Calculated properties

* NH2- and H-passivated Si(100)-2×1 (one of each per dimer, NH2 lining one side of the row and H the other), surface Si atom (bonded to 3 Si, and to Si of the adsorbate; 1.7 Å below the adsorbate-free surface's top heavy atom) beside reacted Si2H6 (split into H5NSi (with NH2 from the slab, with no bond to the surface) and SiH3 (on Si)), areal coverage of 0.85 per square nanometer: HSE06 ΔSCF on r2SCAN+rVV10 geometries (remark: its lab check passed, but had no case like this; other products may be lower) Si 2p3/2 binding energy (referenced to the vacuum level of the adsorbate-free surface, calibrated to one measured line) 103.52 eV, Si 2p3/2 core-level shift with respect to the substrate line 0.16 eV